First-principles data

1. Ir (001) on a MgWO4 (010) (wolframite type) substrate: r²SCAN+rVV10 with HSE06 band edges electron Schottky barrier 1.10 eV
2. Zr2Se (010) (Pnnm)/MoTe2 (0001) (P63/mmc): r²SCAN+rVV10 with HSE06 band edges (remark: this method failed a lab check: a barrier's change between two metals on one substrate) electron Schottky barrier 0.29 eV, hole Schottky barrier 0.91 eV
3. Mo (110) on a CuAlO2 (01−12) (delafossite type) substrate: r²SCAN+rVV10 with HSE06 band edges electron Schottky barrier 1.96 eV
4. CrB (010) (Cmcm)/As2Se3 (010) (P21/c): r²SCAN+rVV10 with HSE06 band edges (remark: this method failed a lab check: a barrier's change between two metals on one substrate) electron Schottky barrier 1.10 eV, hole Schottky barrier 0.87 eV
5. ScPd3 (100) (Pm-3m)/Cu3NbSe4 (100) (P-43m): r²SCAN+rVV10 with HSE06 band edges (remark: this method failed a lab check: a barrier's change between two metals on one substrate) electron Schottky barrier 0.66 eV, hole Schottky barrier 1.48 eV
6. TaB2 (0001) (P6/mmm)/4H SiC (0001)A: r²SCAN+rVV10 with HSE06 band edges (remark: this method failed a lab check: a barrier's change between two metals on one substrate) electron Schottky barrier 1.62 eV, hole Schottky barrier 1.52 eV
7. ScGa3 on 6H-SiC(0001): r²SCAN with HSE06 band edges (remark: this method failed its lab check) electron Schottky barrier 0.82 eV, hole Schottky barrier 2.09 eV
8. c-BN (001) with a TiGa3 overlayer: r²SCAN with HSE06 band edges (remark: this method failed its lab check) electron Schottky barrier 3.46 eV, hole Schottky barrier 2.32 eV